SiC (space group F-43m) (in biaxial tension in (110), equal strains in the plane, free along its normal) was studied in RPBE, where its in-plane Cauchy stress (σ1 + σ2)/2 under 0.8% biaxial strain equals 4.14 GPa, its in-plane Cauchy stress (σ1 + σ2)/2 under 2% biaxial strain equals 9.92 GPa, its in-plane Cauchy stress (σ1 + σ2)/2 under 4% biaxial strain equals 18.4 GPa, its in-plane Cauchy stress (σ1 + σ2)/2 under 6% biaxial strain equals 25.4 GPa, its in-plane Cauchy stress (σ1 + σ2)/2 under 8% biaxial strain equals 31.0 GPa and its in-plane Cauchy stress (σ1 + σ2)/2 under 10% biaxial strain equals 35.3 GPa.
BAs (boron monoarsenide) (space group F-43m) ((100) biaxial tension, equal in-plane strains, zero out-of-plane normal stress) was studied in r²SCAN, where its in-plane Cauchy stress (σ1 + σ2)/2 under 24% biaxial strain equals 30.1 GPa, its in-plane Cauchy stress (σ1 + σ2)/2 under 26% biaxial strain equals 30.0 GPa and its in-plane Cauchy stress (σ1 + σ2)/2 under 28% biaxial strain equals 29.3 GPa.
Within r²SCAN, CoAl (space group Pm-3m) (in biaxial tension in (100), equal strains in the plane, free along its normal) (remark: run without spin, though a magnetic state lies lower at the highest stress) is found to have an in-plane Cauchy stress (σ1 + σ2)/2 under 0.8% biaxial strain of 3.05 GPa, an in-plane Cauchy stress (σ1 + σ2)/2 under 2% biaxial strain of 7.38 GPa and an in-plane Cauchy stress (σ1 + σ2)/2 under 4% biaxial strain of 13.8 GPa.
Within RPBE, CdTe (cadmium(II) telluride) (space group F-43m) ((111) biaxial tension, equal in-plane strains, zero out-of-plane normal stress) is found to have an in-plane Cauchy stress (σ1 + σ2)/2 under 12% biaxial strain of 4.34 GPa and an in-plane Cauchy stress (σ1 + σ2)/2 under 14% biaxial strain of 4.57 GPa.
RuSi (ruthenium monosilicide) (space group Pm-3m) ((111) biaxial tension, equal in-plane strains, zero out-of-plane normal stress) was studied in PBEsol (remark: past the first instability in r2SCAN), where its in-plane Cauchy stress (σ1 + σ2)/2 under 6% biaxial strain equals 19.7 GPa, its in-plane Cauchy stress (σ1 + σ2)/2 under 8% biaxial strain equals 25.0 GPa, its in-plane Cauchy stress (σ1 + σ2)/2 under 10% biaxial strain equals 29.3 GPa, its in-plane Cauchy stress (σ1 + σ2)/2 under 12% biaxial strain equals 32.6 GPa, its in-plane Cauchy stress (σ1 + σ2)/2 under 14% biaxial strain equals 35.1 GPa and its in-plane Cauchy stress (σ1 + σ2)/2 under 16% biaxial strain equals 36.8 GPa.
LiTaO3 (space group R3c) (LiNbO3-type structure, in biaxial tension in (11-20), equal strains in the plane, free along its normal) was studied in RPBE, where its in-plane Cauchy stress (σ1 + σ2)/2 under 0.8% biaxial strain equals 1.89 GPa, its in-plane Cauchy stress (σ1 + σ2)/2 under 2% biaxial strain equals 4.39 GPa, its in-plane Cauchy stress (σ1 + σ2)/2 under 4% biaxial strain equals 7.36 GPa and its in-plane Cauchy stress (σ1 + σ2)/2 under 6% biaxial strain equals 8.70 GPa.